Formula	Space group	Case	Method	Remark	net magnetization [Bohr magnetons per atom]	experiment
Cr₃PtAu₄	No. 10	-	GGA-PBEsol	-	0.0	-
alpha-Fe	-	(110)-plane biaxial strain: +3%	LDA	-	2.1	unstrained Fe (bcc, Im-3m): saturation moment per atom = 2.2 μB (0 K)
Ni7Sb	Fm-3m	-	LDA (VWN)	-	0.2	-
Sr2NiTeO6	Immm	spins parallel	GGA-PBEsol	-	0.2	-
TiMnRh₂	No. 47	-	GGA-PBEsol	-	0.0	-
CrMnF6	R-3	-	r2SCAN+rVV10	-	0.1	-
Ag₃CoCu₆Al₂	No. 8	-	HSE03	-	0.2	-
ScIrCoGe	No. 216	under 15 GPa	LAK	doubtful: a reported test of magnetic order or of stability may not show what is said of it	0.3	-
CrMo2C2	R-3m	on the lattice of VMo2C2	r²SCAN	-	0.4	-
CoPtCu₅	No. 8	(001)-plane biaxial strain: +1%	vdW-DF-cx	-	0.2	-
ZrVNi2Si4	P4mm	-	revTPSS	-	0.1	-
MoCo₃	No. 187	-	HSE	doubtful: it relaxed to a cell whose proportions differ from the given one's by over 8%	1.5	-
CsCoS₂	No. 71	-2.25% (100) biaxial strain, out-of-plane dimension fixed	SOGGA	-	0.2	-
Fe₂CoCuB₄	No. 44	-2.4% uniaxial strain parallel to [100]	GGA-PBEsol	-	0.2	-
Sr₂FeZnO₆	No. 225	under 3 GPa	LDA	-	0.4	-
CuFe₂IO₆	No. 146	keeping the CuNi₂IO₆ lattice	GGA-PBEsol	-	0.6	-